We ran HSE06 ΔSCF on r²SCAN+rVV10 geometries on a surface Mg atom (bonded to 5 O, and to N of the adsorbate; 0.2 Å above the adsorbate-free surface's top heavy atom; one of 3 alike) beside intact adsorbed Ti(NMe2)4 on bare MgO(100) (coverage 0.71 per nm²) (remark: its lab check passed, but had no case like this; its calibration, in a metal, may not carry over) and found that its Mg 2p3/2 core-level binding energy (CLBE, from the surface's pre-adsorption vacuum level, aligned to one measured peak) is 53.57 eV.

We ran PBEsol ΔSCF on r²SCAN+rVV10 geometries on a Mg atom (bonded to 6 C, and to O of the surface) of intact adsorbed MgCp2 on Ru(0001) with one hcp-bound O atom per four top-layer Ru atoms (2×2 periodicity) (coverage 0.99 per nm²) (remark: its lab check passed, but had no case like this; partly dissociated, with a bond stretched by over 18%; its calibration, in a metal, may not carry over) and found that its binding energy Eb of the magnesium 2p3/2 level with respect to the Fermi energy after calibration to one experimental line is 50.45 eV.

When a Mg atom (in C16H36MgN4; bonded to 2 N, and to 2 O of the surface) of reacted bis(N,N'-diisopropylacetamidinato)magnesium (turned into C16H36MgN4 (with H2 from the slab, on O)) on silanol-terminated SiO2 (α-cristobalite, (101) face) with 4.9 single ≡Si–OH sites per nm² (coverage 0.61 per nm²) is calculated with HSE06 ΔSCF on r²SCAN+rVV10 geometries (remark: its lab check passed, but had no case like this; its calibration, in a metal, may not carry over; other products may be lower), the Mg 2p3/2 core-level binding energy (CLBE, from the surface's pre-adsorption vacuum level, aligned to one measured peak) is 55.88 eV.

When a Mg atom (bonded to 6 C, and to O and Ir of the surface) of intact adsorbed MgCp2 on Ir(111)-(2×2)-O (θ = 1/4, fcc sites) (coverage 0.98 per nm²) is calculated with RPBE ΔSCF on r²SCAN+rVV10 geometries (remark: its lab check passed, but had no case like this; partly dissociated, with a bond stretched by over 18%; its calibration, in a metal, may not carry over), the binding energy Eb of the magnesium 2p3/2 level with respect to the Fermi energy after calibration to one experimental line is 50.68 eV.

We ran r²SCAN ΔSCF on r²SCAN+rVV10 geometries on a Mg atom (in C5H5Mg; bonded to 5 C, and to 2 Ni of the surface) of reacted MgCp2 (split into C5H5Mg (on Ni) and C5H5 (on Ni and Si)) on clean NiSi(010) (Pnma setting, b the shortest axis) (coverage 0.89 per nm²) (remark: its lab check passed, but had no case like this; the thin slab distorts; the surface is metastable, as it has a lower form; its calibration, in a metal, may not carry over; other products may be lower) and found that its binding energy Eb of the magnesium 2p3/2 level with respect to the Fermi energy after calibration to one experimental line is 50.13 eV.

When a Mg atom (bonded to 4 N) of gaseous bis(N,N'-diisopropylacetamidinato)magnesium (Mg(iPr-amd)2) (isolated molecule) is calculated with HSE06 ΔSCF on r²SCAN+rVV10 geometries (remark: its lab check passed, but lacked some of these elements; its calibration, in a metal, may not carry over), the Mg 2p3/2 CEBE (vs. vacuum, calibrated to one measured line) is 54.91 eV.